Simulation summary

Task: estimate the GGA-PBE result for the (110) surface of V (Im-3m) (4.2 Å film) (remark: doubtful: it includes the strain energy of another functional's geometry).
Answer: surface energy 2.49 J/m²
In experiments on V (bcc, Im-3m), the mean surface energy is 2.5 J/m².

Task: estimate the GGA-PBEsol result for the (110) surface of bcc Fe (Im-3m) (4.0 Å film) (remark: doubtful: it includes the strain energy of another functional's geometry).
Answer: surface energy 2.83 J/m²
Experimentally, Fe (Im-3m) has a mean surface energy of 2.1 J/m² (generally measured just below the melting point).

Task: estimate the MACE-MPA-0 (machine-learned potential) result for the (1 1 0) face of tetragonal CoNi<sub>2</sub>Cu<sub>2</sub> (No. 139) (5.3 Å thick film).
Answer: surface energy 2.05 J/m²

Task: estimate the GGA-PBEsol result for the (001) surface of Ta2VC3 (Immm) (13.8 Å film).
Answer: surface energy 3.85 J/m²

Task: estimate the PET-OMat-S (machine-learned potential) result for the (100) surface of Ni2Cu5 (C2/m) (8.2 Å film).
Answer: surface energy 1.86 J/m²

Task: estimate the SevenNet-l3i5 (machine-learned potential) result for the (10-10) surface of BaTaS3 (P63/mmc) (5.9 Å film).
Answer: surface energy 0.16 J/m²

Q: What does r²SCAN give for the (1 1 0) face of L10 CoNi (6.9 Å thick film) (remark: doubtful: it includes the strain energy of another functional's geometry)?
A: The surface energy is 2.51 J/m².

Q: What does r²SCAN give for the (100) surface of CuSn4AuBi4 (C2) (6.6 Å film) (remark: doubtful: it includes the strain energy of another functional's geometry)?
A: The surface energy is 0.31 J/m².

Q: What does r²SCAN give for the (0001) face of beta-Si<sub>3</sub>N<sub>4</sub> (5.8 Å thick film) (remark: doubtful: it includes the strain energy of another functional's geometry)?
A: The surface energy is 2.91 J/m².
When Si3N4 (phase not stated) is measured, the mean surface energy is 1.8 J/m² (powder, clean, not oxidised).

Task: estimate the GGA-PBE result for the (11-20) face of CuPt-ordered In<sub>0.5</sub>Al<sub>0.5</sub>P (6.0 Å thick film) (remark: doubtful: it includes the strain energy of another functional's geometry).
Answer: surface energy 0.74 J/m²

Q: What does r²SCAN give for the (1 1 1) face of cubic CaCl<sub>2</sub> (No. 225) (11.5 Å thick film)?
A: The surface energy is 0.21 J/m².

Q: What does GGA-PBEsol give for the (1 0 0) face of orthorhombic Ti<sub>2</sub>Pt<sub>2</sub>AlAs (No. 31) (5.8 Å thick film) (remark: doubtful: the cells may differ in a second way, such as a distortion that only some of them made, so their differences needn't come from the stated change)?
A: The surface energy is 1.76 J/m².

Task: estimate the LDA result for the (1 0 0) face of orthorhombic NbTi (No. 65) (6.4 Å thick film) (remark: doubtful: it includes the strain energy of another functional's geometry).
Answer: surface energy 2.46 J/m²

Task: estimate the revPBE result for the (1 1 0) face of tetragonal TiNbRu<sub>2</sub> (No. 123) (8.6 Å thick film) (remark: doubtful: it includes the strain energy of another functional's geometry).
Answer: surface energy 2.01 J/m²

Task: estimate the LDA result for the (0 0 1) face of B1 InN (11.8 Å thick film) (remark: doubtful: it includes the strain energy of another functional's geometry).
Answer: surface energy 1.13 J/m²

Q: What does GGA-PBE give for the (0 0 1) face of orthorhombic FeB (No. 62) (7.9 Å thick film) (remark: doubtful: it includes the strain energy of another functional's geometry)?
A: The surface energy is 2.73 J/m².

Task: estimate the LDA result for the (11-20) face of rhombohedral ordered AlP<sub>0.8</sub>As<sub>0.2</sub> (No. 160) (3.9 Å thick film).
Answer: surface energy 0.85 J/m²

Q: What does GGA-PBE give for the (0 1 0) face of monoclinic NbVO<sub>5</sub> (No. 8) (3.7 Å thick film) (remark: doubtful: it includes the strain energy of another functional's geometry)?
A: The surface energy is 0.47 J/m².

Q: What does LDA give for the (1 1 0) face of chalcopyrite MgSiN<sub>2</sub> (No. 122) (8.2 Å thick film) (remark: doubtful: it includes the strain energy of another functional's geometry)?
A: The surface energy is 2.45 J/m².

Task: estimate the WC result for the (11-20) surface of TlAlPAs (P3m1) (10.3 Å film) (remark: doubtful: it includes the strain energy of another functional's geometry).
Answer: surface energy 0.40 J/m²

Task: estimate the GGA-PBEsol result for the (11-20) surface of CdZnS2 (R3m) (3.9 Å film).
Answer: surface energy 0.36 J/m²

Task: estimate the GGA-PBEsol result for the (0 1 0) face of orthorhombic ordered In<sub>0.5</sub>Ga<sub>0.5</sub>N (No. 26) (17.5 Å thick film).
Answer: surface energy 1.56 J/m²

Task: estimate the r2SCAN+D3(BJ) result for the (11-20) face of wurtzite AlP (3.9 Å thick film) (remark: doubtful: it includes the strain energy of another functional's geometry).
Answer: surface energy 0.92 J/m²

Q: What does MACE-MPA-0 (machine-learned potential) give for the (100) surface of Mg2ZnO3 (P21/m) (5.1 Å film)?
A: The surface energy is 1.99 J/m².